First-principles data

With r2SCAN+rVV10, we obtain for the band of the C-H stretch of CH bonded to two C and Zr (5 modes per cell) at the reacting site after the step O-SiMe3* + ZrCp(NMe2)3 → O-Zr(C5H5)(NMe2)2* + SiMe3(NMe2) (earlier: SiMe3(NMe2) binds at O-H and loses NMe2 as HNMe2) on SiO2(101) (α-cristobalite, 4.9 single silanols/nm²) (1.6 nm² per periodic cell) (remark: such values missed their lab check in r2SCAN+rVV10; the product may have lower forms) a harmonic wavenumber (intensity-weighted mean) of 3228 cm-1, an anharmonic wavenumber (Morse estimate) of 3103 cm-1 and a harmonic wavenumber with D in place of H of 2401 cm-1.